Compound  Space group  Case  Method  Remark  Result  expt.
MgTiGa2  P4/mmm, tetragonal  Cd at the Mg position, on 1 of 8 sublattice sites  MS-B86bl  doubtful: it includes the strain energy of another functional's geometry  substitutional energy 0.30 eV  -
Ni4InSb  Cmcm, orthorhombic  -  vdW-DF-C09  doubtful: it includes the strain energy of another functional's geometry  formation energy -0.09 eV atom⁻¹  -
Ba4BiTeO  P21/m  -  GAM  -  density of states N(E) averaged over approximately EF ± 0.4 eV 0.686 states/eV per atom  -
Ti2MnFe  Fm-3m, cubic  (110) surface plane, slab thickness = 8.3 Å  DFT-PBEsol  -  density of states N(E) averaged over approximately EF ± 0.2 eV 1.024 states/eV per atom; spin polarisation in the vicinity of the Fermi level -32.34 %; largest local spin magnetic moment μ_spin 2.098 μ_B  -
FeCoPt6  Fm-3m, cubic  -  rVV10  -  density of states N(E) averaged over approximately EF ± 0.4 eV 1.196 states/eV per atom; spin polarisation in the vicinity of the Fermi level -39.21 %; largest local spin magnetic moment μ_spin 3.109 μ_B  -
1T-ZrTe2  P-3m1  -  DFT (LDA)  -  density of states N(E) averaged over approximately EF ± 0.4 eV 0.342 states/eV per atom  -
TiV3  P4/nmm, tetragonal  -  PET-MAD-S 1.6 (machine-learned potential)  -  formation energy 0.03 eV atom⁻¹  -
Sr4Fe4O11  Cmmm, orthorhombic  S at the O position (site 1 of 3), on 1 of 22 sublattice sites  DFT-r2SCAN  not the ground state  density of states N(E) averaged over approximately EF ± 0.4 eV 0.137 states/eV per atom; spin polarisation in the vicinity of the Fermi level -46.10 %; net spin magnetic moment per cell 33.69 μ_B; largest local spin magnetic moment μ_spin 3.898 μ_B  -
Sc5RhAu4  P4/mmm, tetragonal  (110) surface plane, slab thickness = 7.0 Å  DFT-r2SCAN  -  E_vac − EF 3.59 eV  -
In2GaBAs4  Pmm2, orthorhombic  -  TPSSh  -  calculated width of the largest electronic gap close to EF 0.416 eV; calculated HOMO-LUMO energy gap ΔEHL 0.416 eV  -
Fe2Pt5Ni3  P4/mmm, tetragonal  (110) surface plane, slab thickness = 7.6 Å  DFT-r2SCAN  -  density of states N(E) averaged over approximately EF ± 0.2 eV 0.950 states/eV per atom; spin polarisation in the vicinity of the Fermi level -60.08 %; largest local spin magnetic moment μ_spin 3.549 μ_B  -
ordered Li3AcAs0.5P1.5  Cm, monoclinic  -  PET-OMat-S (machine-learned potential)  -  formation energy -0.98 eV atom⁻¹  -
Ti2Pd3Te8Se2  P3m1, trigonal  neutral vacancy on the Te sublattice (site 8 of 8), cell size N_atoms = 45  r2SCAN+D3(BJ)  -  density of states N(E) averaged over approximately EF ± 0.4 eV 0.557 states/eV per atom  -
Rb2PdO2  Immm, orthorhombic  N at the O position, on 1 of 14 sublattice sites  DFT-HSE06  -  substitutional energy 3.72 eV  -
Sr4Pd4Au4As4Bi3Sb  I4mm, tetragonal  -  r2SCAN+SOC  doubtful: it includes the strain energy of another functional's geometry  mixing enthalpy with respect to P4/nmm SrPdAuAsSb and P4/nmm SrPdAuAsBi -3.621 meV atom⁻¹  -
Pt2Pd5Al  Pbam, orthorhombic  -  DFT-r2SCAN  -  unit-cell parameter a 5.488 angstrom; unit-cell edge length b 10.97 angstrom; lattice constant c 3.925 angstrom  -
gallium sesquitelluride (Ga2Te3)  I4_1md, tetragonal  Sb at the Te position (2-fold site), on 1 of 18 sublattice sites  DFT-r2SCAN  -  calculated width of the largest electronic gap close to EF 0.457 eV; calculated HOMO-LUMO energy gap ΔEHL 0.457 eV  undoped Ga2Te3 (sphalerite, F-43m): band gap = 1.35 eV (298 K)
Zn2WO4  C2/c, monoclinic  P at the O position (3-fold site), on 1 of 16 sublattice sites  r2SCAN+D3(BJ)  -  substitutional energy 5.41 eV  -
AgIn2SbTe2  Cm, monoclinic  Ge at the In position, on 1 of 12 sublattice sites  DFT-HSE06  -  calculated width of the largest electronic gap close to EF 0.267 eV; calculated HOMO-LUMO energy gap ΔEHL 0.000 eV  -
YPtPdIn  F-43m  (110) surface, 11.8 Å film  DFT (LDA)  doubtful: it includes the strain energy of another functional's geometry  specific surface energy 1.27 J/m^2  -
Ba6NiCu  P-31c  (10-10) surface, 13.2 Å film  SG4  doubtful: it includes the strain energy of another functional's geometry  specific surface energy 0.38 J/m^2  -
ordered SrHf0.5Zr0.5O3  I4/m, tetragonal  -  DFT-r2SCAN  doubtful: the cell and its end members may not have kept one structure  mixing enthalpy with respect to I4/mcm SrHfO3 and I4/mcm SrZrO3 0.131 meV atom⁻¹  -
InGa6P7  R3, rhombohedral  -  DD-r2SCANH  doubtful: the k-points may have missed a band edge, or a crossing of bands  calculated width of the largest electronic gap close to EF 2.447 eV; calculated HOMO-LUMO energy gap ΔEHL 2.447 eV  -
La2Ir3PtSn4  P-4m2, tetragonal  neutral vacancy on the Ir sublattice (5-fold site), cell size N_atoms = 30  rev-vdW-DF2  -  density of states N(E) averaged over approximately EF ± 0.4 eV 0.664 states/eV per atom  -
Ir3Si  I4/mcm, tetragonal  (101) surface plane, slab thickness = 6.6 Å  DFT-PBEsol  -  E_vac − EF 5.18 eV  -
ordered W0.5Mo0.5Al  P4mm, tetragonal  -  DFT-PBEsol  without LO-TO splitting  highest phonon wavenumber at q = 0 (without LO–TO splitting) 363 cm⁻¹  -
TiSn2PtS8  P2/m  -  DFT-r2SCAN  -  density of states N(E) averaged over approximately EF ± 0.4 eV 0.157 states/eV per atom  -
Cu2HgSnSSe3  Cm, monoclinic  Bi at the Se position (site 1 of 2), on 1 of 12 sublattice sites  r2SCAN+rVV10  doubtful: it includes the strain energy of another functional's geometry  substitutional energy 1.42 eV  -
SrGaBi  Pnma  (010) surface, 9.7 Å film  HISS+SOC  -  valence band maximum below the vacuum level 3.81 eV  -
Ni7As2Te  I4/mmm, tetragonal  Zn at the Ni position (12-fold site), 7.14% Zn-doped  r2SCAN+SOC  -  density of states N(E) averaged over approximately EF ± 0.4 eV 0.705 states/eV per atom  -
Au3Ag2In3  C2/m, monoclinic  Sn at the In position (next to 4 Ag and 6 Au), on 1 of 9 sublattice sites  MACE-MPA-0 (machine-learned potential)  -  substitutional energy 0.18 eV  -
FeCoPt  I4mm, tetragonal  (100) surface plane, slab thickness = 4.0 Å  HSE12s  -  E_vac − EF 4.32 eV  -